Simulation summary

4H-SiC (P63mc), vacancy of Si next to interstitial F, 4H polytype, charge -1, spin 1, on the hexagonal site of Si, about Cs symmetry by hybrid DFT (HSE06) → spin population summed over all C atoms 1.84 electrons, spin population summed over all F atoms 0.08 electrons, spin population summed over all Si atoms 0.08 electrons